DFT results

According to DFT-HSE06, copper(I) chloride in Pa-3 has a theoretical least direct gap of 2.18 eV. As measured, CuCl (zincblende, F-43m) has a band gap of 3.43 eV (direct, Gamma6-Gamma7).
At the DFT-r2SCAN level, In2BP3O12 in P63/m shows a theoretical least direct gap of 4.86 eV.
At the DFT-HSE06 level, Na2SnTeO6 in P21/c shows a theoretical least direct gap of 3.11 eV.
At the DFT-HSE06 level, yttrium oxytungstate in P-421m shows a theoretical least direct gap of 4.68 eV.
At the DFT-r2SCAN level, RbBaNbS4 in Pnma shows a theoretical least direct gap of 2.42 eV.
At the DFT-HSE06 level, Cu3PaSe4 in P-43m shows a theoretical least direct gap of 1.30 eV.
At the DFT-HSE06 level, LiBaSb in Pnma shows a theoretical least direct gap of 1.03 eV.
According to HSE06+D3, CuAlP2S6 in P-3 has a theoretical least direct gap of 3.34 eV, a density of 3.04 g/cm³ and an energy above competing phases of 5 meV/atom.
At the DFT-r2SCAN level, monoclinic potassium hexafluoroyttrate shows a theoretical least direct gap of 7.51 eV.
At the r2SCAN+rVV10 level, AcOF in R-3m shows a theoretical least direct gap of 4.73 eV.
At the DFT-PBE level, LiLaSn in F-43m shows a theoretical least direct gap of 0.58 eV.
According to DFT-HSE06, HfO(TeO3) in P21/c has a theoretical least direct gap of 5.09 eV.
At the DFT-HSE06 level, wülfingite (zinc hydroxide) shows a theoretical least direct gap of 4.99 eV.
At the rev-vdW-DF2 level, Rb2Pt in Fm-3m shows a theoretical least direct gap of 1.57 eV.
At the DFT-HSE06 level, Rb4In2O3 in C2/m shows a theoretical least direct gap of 1.12 eV.
At the rev-vdW-DF2 level, La2GeI2 in R-3m shows a theoretical least direct gap of 0.36 eV.